FrHS₂O₆F₂ (C2/c, #15); HSE06; calculated electronic band gap: 7.6 eV
potassium nickel sulfide K₂Ni₃S₄ (Fddd, #70); r²SCAN; calculated electronic band gap: 1.0 eV
CaS₂H₂ (P3̄m1, #164); HSE06; calculated electronic band gap: 4.5 eV
LaNiRhAsP (P4/nmm); HSE06; calculated electronic band gap: 0.0 eV
zirconium nickel germanide ZrNiGe (P2₁/m, #11); HSE06; calculated electronic band gap: 0.0 eV
C₃H₆MnN₄O₄ (Pca2₁, #29); HSE06; calculated electronic band gap: 4.8 eV
FeIBr (P1̄, #2); HSE06; calculated electronic band gap: 3.1 eV
barium niobium oxide BaNb₈O₁₄ (Pbam, #55); HSE06; calculated electronic band gap: 0.9 eV
Ba2Eu2Cu2Ti2O11 (P4/mmm); HSE06; calculated electronic band gap: 0.1 eV
BiY₄SeS₂ (P2/m, #10); r²SCAN; calculated electronic band gap: 0.0 eV
cesium osmium phosphide Cs₂OsP₂ (Ibam, #72); HSE06; calculated electronic band gap: 0.0 eV
barium plutonium fluoride BaPuF₅ (P4/mmm, #123); HSE06; calculated electronic band gap: 3.6 eV
AgFr₅PoO₂ (P4/mmm, #123); HSE06; calculated electronic band gap: 1.6 eV
sodium nickel plutonium oxide Na₂NiPuO₆ (P2₁/c, #14); HSE06; calculated electronic band gap: 1.3 eV
Y-Mg-Ni compound YMg₃Ni (P2₁/m, #11); r²SCAN; calculated electronic band gap: 0.0 eV
Rb2AuCdO (P21/m); HSE06; calculated electronic band gap: 0.0 eV